DFT-r2SCAN gives Ti₇MnAl₂₄ [No. 123] a rigidity modulus of 93 GPa and an E-modulus of 219 GPa. r2SCAN+rVV10 predicts that WSb₂F [No. 147] has a theoretical density of 8.36 g cm⁻³, a formation energy with respect to competing phases of 107 meV/atom, an E_coh of 4.46 eV atom⁻¹ and a DOS at EF of 0.38 per eV per atom. DFT-r2SCAN predicts that CrSi₃ [No. 12] has a V/N of 13.6 Å3/atom. DFT-r2SCAN predicts that Sc₄ZrN₂ [No. 160] has a total magnetic moment per atom of 0.09 μB per atom. r2SCAN+rVV10 gives RuAu₃P₃ [No. 31] an E_form of -0.16 eV atom⁻¹. DFT-r2SCAN gives BeSi(AsO₄)₂ [No. 81] a V/N of 13.8 Å3/atom. r2SCAN+rVV10 gives Bi₂MnSnS₆ [No. 58] a maximum magnetic moment on an individual atom of 4.14 μ_B, a spontaneous magnetization of 0.00 T, an unsigned degree of spin polarisation at EF of 0.00 % and a FM stabilisation energy against the most favourable competing order of -33 meV per magnetic atom. DFT-HSE06 predicts that Ge2SiO6 [P42/mnm] has a V/N of 8.7 Å3/atom. r2SCAN+U predicts that NiPdO3 [R-3] has a V/N of 10.3 Å3/atom. r2SCAN+rVV10 predicts that MgV2O6 [Cmce] has an E_form of -2.69 eV atom⁻¹. When MgV2O6 (C2/m) is measured, the formation enthalpy is -2200.5 kJ/mol (298 K). DFT-r2SCAN predicts that BaHgGe2O6 [P-31m] has an E_form of -1.67 eV atom⁻¹. r2SCAN+U, by a search for non-collinear orders gives Cu₃CdTc₄O₁₂ [No. 204] a net magnetic moment (non-collinear calculation) of 1.57 μB per formula unit.